Calculated properties

Crystal  Symmetry  Case  Functional  Remark  Result
PdZn8  I4/mmm  neutral H interstitial, 27-atom cell  r2SCAN  -  electronic density of states near the Fermi level (within about 0.4 eV) 0.248 states/eV per atom
CoAg3Ti2Al2  C222  -  TASK  -  electronic density of states near the Fermi level (within about 0.4 eV) 0.541 states/eV per atom
Mg2ZrIr3  P2/m  -  r2SCAN  -  electronic density of states near the Fermi level (within about 0.4 eV) 0.289 states/eV per atom
Ti2NiPtAl10  I4/mmm  -  PBEsol  -  electronic density of states near the Fermi level (within about 0.4 eV) 0.500 states/eV per atom; Voigt–Reuss–Hill shear modulus 59.56 GPa; E_VRH 153.2 GPa; largest normal-mode wavenumber at the simulation cell's Brillouin-zone center 398.4 cm-1; energy of mixing ΔE_mix (reference states: TiNiAl5 and TiPtAl5, both in space group P4/mmm) 1.389 meV/atom; ν_VRH 0.286
MgHfZrZn  P4mm  -  BEEF-vdW  -  electronic density of states near the Fermi level (within about 0.4 eV) 0.734 states/eV per atom
Ba2CoNiGa4  P-1  -  PBEsol  -  electronic density of states near the Fermi level (within about 0.4 eV) 0.673 states/eV per atom; energy of mixing ΔE_mix (reference states: BaNiGa2 and BaCoGa2, both in space group Cmcm) -0.616 meV/atom
Sc4AsTe3  I4/mmm  P incorporated on the Te sublattice (site 1 of 2), on 1 of 12 sublattice sites  LDA  -  electronic density of states near the Fermi level (within about 0.4 eV) 0.590 states/eV per atom
Sr2Cu3Se2O2  I4/mmm  neutral Cu interstitial, 36-atom cell  r2SCAN  doubtful: a missing or small moment may come from starting with too little spin, or none  electronic density of states near the Fermi level (within about 0.4 eV) 0.074 states/eV per atom
Pd3AuP8  R-3  S incorporated on the P sublattice (next to 1 P and 3 Pd), with 12.5% sulfur  LAK  -  electronic density of states near the Fermi level (within about 0.4 eV) 0.386 states/eV per atom
Hf2ZrTiSe8  P1  Sb incorporated on the Se sublattice (site 4 of 8), on 1 of 16 sublattice sites  rVV10  doubtful: it relaxed to a cell whose proportions differ from the given one's by over 8%  electronic density of states near the Fermi level (within about 0.4 eV) 0.329 states/eV per atom
La14InAl  P4/mmm  neutral O interstitial, 32-atom cell  r2SCAN  -  electronic density of states near the Fermi level (within about 0.4 eV) 1.267 states/eV per atom
Rh2Pt9Au  P4/mmm  -  r2SCAN-L  -  electronic density of states near the Fermi level (within about 0.4 eV) 1.518 states/eV per atom
Mn3CuIn4  I4/mmm  -  PBEsol  not the ground state  electronic density of states near the Fermi level (within about 0.4 eV) 0.608 states/eV per atom; spin polarization near the Fermi level -27.00 %; largest normal-mode wavenumber at the simulation cell's Brillouin-zone center 238.0 cm-1; largest on-site spin moment 3.115 Bohr magnetons
TaW4S8Se2  Cm  -  rVV10  -  electronic density of states near the Fermi level (within about 0.4 eV) 0.257 states/eV per atom
Ta3Nb3As2P4  Imm2  -  HSEsol  -  electronic density of states near the Fermi level (within about 0.4 eV) 0.132 states/eV per atom
Hf5TaRu6  Immm  -  HSE06  -  electronic density of states near the Fermi level (within about 0.4 eV) 0.294 states/eV per atom
HfTi5V2N4  Pm  -  mBEEF  -  electronic density of states near the Fermi level (within about 0.4 eV) 0.543 states/eV per atom
Ca4RhPd3  P4/mmm  neutral missing Rh atom, 32-site supercell  SG4  -  electronic density of states near the Fermi level (within about 0.4 eV) 0.397 states/eV per atom
ZrTiSe4  P2/m  Hf incorporated on the Zr sublattice, on 1 of 4 sublattice sites  vdW-DF2  -  electronic density of states near the Fermi level (within about 0.4 eV) 0.315 states/eV per atom
Ge5Si2C  Pm  Al incorporated on the Ge sublattice (site 4 of 5), with 10% aluminum  r2SCAN+D3(BJ)-ATM  -  electronic density of states near the Fermi level (within about 0.4 eV) 0.171 states/eV per atom
ZrNi4In  F-43m  Cd incorporated on the In sublattice, on 1 of 4 sublattice sites  LDA  -  electronic density of states near the Fermi level (within about 0.4 eV) 0.824 states/eV per atom
hexagonal niobium diboride  -  -  PBEsol  -  electronic density of states near the Fermi level (within about 0.4 eV) 0.320 states/eV per atom
SrPt5Sb  P-1  -  LDA  -  electronic density of states near the Fermi level (within about 0.4 eV) 0.644 states/eV per atom
ZrTi3PdAu  I4/mmm  -  HSE06  doubtful: it relaxed to a cell whose proportions differ from the given one's by over 8%  electronic density of states near the Fermi level (within about 0.4 eV) 0.471 states/eV per atom; energy of mixing ΔE_mix (reference states: Zr4PdAu and Ti4PdAu, both in space group P4/mmm) 36.30 meV/atom